Computed values

With revTPSS, we obtain for monoclinic NbLaS4 (space group Cm, No. 8) (under 2 GPa) a calculated electronic band gap of 0.00 eV. As measured, unstrained GaLaO3 (perovskite, Pnma) has a density of 7.208 g/cm³ (from unit-cell volume). As measured, unstrained GaLaO3 (trigonal, R-3c) has a = 5.543, c = 13.437 Å. Calculations on rhombohedral GaLaO3 (space group R-3c, No. 167) (under biaxial strain of +1.5% in the (0001) plane) with PBEsol yield a unit-cell edge length a of 5.609 Å, a lattice parameter c of 13.14 Å, a ρ of 7.140 g/cm^3, a mean distance to the closest neighbouring atom of 2.078 Å, a shortest center-to-vertex distance in the Ga coordination polyhedron of 1.994 Å and a largest Ga–ligand distance in the first coordination shell of 1.994 Å. Calculations on trigonal SnSiGe2 (space group P3m1, No. 156) with MACE-MPA-0 (machine-learned potential) yield a heat of formation of 0.08 eV/atom. With r²SCAN, we obtain for GaBO2S (space group Ima2) a CBM effective mass of 0.37 m₀.